the gas-phase dissociation Te(NHMe)(NEtMe) → Te(NEtMe) + NHMe was studied in PBE0-D3(BJ)//ωB97X-D3(BJ) (remark: not checked against measurements), where its bond dissociation energy D_0 equals 1.88 eV.

Within rev-vdW-DF2, CH3C(=NCH3)NHCH3 adsorbed on CoSi₂(110) with mixed Co/Si termination (HMe-amd: N,N'-dimethylacetamidine) is found to have a smallest bond length between N of the adsorbate and Si of the surface of 1.77 angstrom, a smallest bond length between C of the adsorbate and Si of the surface of 1.94 angstrom, a smallest bond length between N of the adsorbate and Co of the surface of 2.10 angstrom, a longest carbon-nitrogen bond length in the adsorbate of 1.56 angstrom and an intra-adsorbate C–C bond length of 1.52 angstrom.

Within PBEsol + non-self-consistent spin-orbit coupling on rescaled r²SCAN geometries, a freestanding [111]-oriented nanowire, 0.74 nm in diameter, of Mo₃Al [Pm3̄n, no. 223] (24 atoms per repeat, as Al6Mo18, 300 K, current along the wire) (remark: not checked against measurements; functionals differ widely on its moments) is found to have a Sharvin conductance of 3.64 G₀, a ballistic conductance per unit cross-sectional area of 0.673 ×10¹⁵ S/m², a bulk-normalized ballistic conductance per area of 1.36 and a relative conductivity σ/σ_bulk (constant-τ approximation, same τ for both) of 1.04.

RuCl₂(CO)₃* → RuCl₂(CO)₂* + CO* on Al-terminated RuAl(100) with 1.9 CH₃CH(CH₂)CH₃ nm⁻² preadsorbed (1.07 nm² cell) was studied in optB88-vdW//rev-vdW-DF2 (remark: the same calculation in rev-vdW-DF2 missed its lab check on clean surfaces' barriers; it may split as it lands), where its activation energy (E_a) relative to the adsorbed reactant state equals 0.92 eV.

Within DFT (r2SCAN), vacancy-assisted Nb migration in Pd₂Si [P6̄2m, no. 189] (on Pd's site, paired with a vacancy of Pd, rich limits set by the pure elements or spontaneous vacancies, ignoring other compounds) (remark: this method missed its lab check; diffusion in real samples may be far faster) is found to have a Q with thermal equilibrium vacancies (Pd-rich limit) of 3.26 eV and a Q with thermal equilibrium vacancies (Si-rich limit) of 2.22 eV.

A Zn atom (bonded to 4 O; 3.85 Å from the defect) at interstitial H (charge -1; as H on metal; nearest metals In at 1.8 Å, In at 2.2 Å, Zn at 2.4 Å, Ga at 3.1 Å and Ga at 3.3 Å) in amorphous-phase InGaZnO₄ was studied in LAK on r²SCAN geometries (remark: such values missed their lab check; a learned potential made the glass; usually not the lowest form at this charge; includes a lasting rearrangement of the glass; the sign means little, as η is near 1), where its nuclear quadrupole coupling constant C_Q of ⁶⁷Zn equals -17.0 MHz.

An O atom (bonded to 3 Ga; 3.09 Å from the defect) (the lower in coupling of 2 such) at interstitial H (charge -1; as a hydroxyl; nearest metals Ga at 2.4 Å, Ga at 2.5 Å, Ga at 2.7 Å, Ga at 2.9 Å and Ga at 3.2 Å) in amorphous-phase Ga₂O₃ was studied in HSE06 on r²SCAN geometries (remark: such values missed their lab check; a learned potential made the glass; metals trap two of the electrons; includes a lasting rearrangement of the glass), where its ¹⁷O quadrupole coupling C_Q (eQV_zz/h) equals 5.66 MHz.

An In atom (bonded to 6 O at 2.05 to 2.43 Å) in amorphous In-Zn oxide (In:Zn = 1:3) (defect-free, quenched sample 6) was studied in HSE06 on r²SCAN geometries (remark: such values missed their lab check, which had only other elements; a learned potential made the glass; the sign means little, as η is near 1), where its C_Q(¹¹⁵In) equals -218 MHz.

A Hᵢ-S_As pair in cubic GaAs (charge +1, spin 1/2, about C3v symmetry, nucleus: As with 4 Ga at 2.42 to 2.46 Å, 3.64 Å from the atom with the most spin, mean of 3 alike) was studied in PBEsol on HSE06 geometries (remark: this charge is never the stable one; the isotropic part lacks core polarization; in a test radical the isotropic part was over 25% off the all-electron value), where its isotropic hyperfine coupling to arsenic-75 equals 11.3 MHz and its axial hyperfine interaction parameter b for ⁷⁵As (where A∥ = a + 2b) equals 0.94 MHz.

Within ωB97M-V with measured sublimation enthalpies, Pt(CH₃)₂(CO)₂(gas) + H₂(gas) → Pt(solid) + 2 CO(gas) + 2 CH₄(gas) (remark: this method missed its lab check) is found to have a ΔH(298 K) of reaction of -1.83 eV.

Within PBEsol on HSE06 geometries, a Hᵢ-V_O pair in hexagonal La₂O₃ (charge -3, spin 1, on the O site with 4 La at a mean 2.39 Å, about C3v symmetry, nucleus: La with 7 O at 2.36 to 2.87 Å and 1 H at 2.38 Å, 3.76 Å from the atom with the most spin) (remark: not fully relaxed) is found to have a Voronoi spin population of the atom of 0.003 electrons.

H loss from adsorbed SiH₂I₂ to give SiHI₂* and H* on the Co/Si termination of CoSi(100) after preadsorption of 8.5 Cl atoms nm⁻² (1.17 nm² cell) was studied in RPBE//rev-vdW-DF2 (remark: the surface itself rearranges; the layer rearranges into a higher form than its reference, and a lower one may exist), where its E_a,rev (from separately adsorbed products) equals 0.67 eV.